DFT results

Task: estimate the rev-vdW-DF2 result for the step with initial state cyclo[C(C(CH<sub>2</sub>)(CH<sub>3</sub>))CHCHC(CH<sub>3</sub>)CHCH]* and final state cyclo[C(C(CH)(CH<sub>3</sub>))CHCHC(CH<sub>3</sub>)CHCH]* + H* on Ru (0001) (remark: this method missed its lab check).
Answer: activation barrier from the adsorbed reactant 0.44 eV and energy of the transition state relative to the gas-phase reactant -3.55 eV

Task: estimate the optB88-vdW//rev-vdW-DF2 result for the reaction MoCp(CO)2(NO)* → Mo(CO)2(NO)* + (Cp)* on Mo(110) precovered with 1.1 (Cp) per nm² (1.75 nm² cell) (remark: the same calculation in rev-vdW-DF2 missed its lab check on clean surfaces' barriers; it may split as it lands; DFT didn't follow the whole path).
Answer: activation barrier from the adsorbed reactant 2.67 eV